Computed values

Crystal  Case  Theory  Density of states within about 0.2 eV of the Fermi energy [states/eV per atom]  Near-EF spin polarization [%]  Maximum atom-resolved spin moment [Bohr magnetons]
Co3Ru2  (100) thin film, about 11 Å thick ({211} on the underlying cubic axes), with Fe for the outermost Ru  r2SCAN  0.997  -20.52  3.127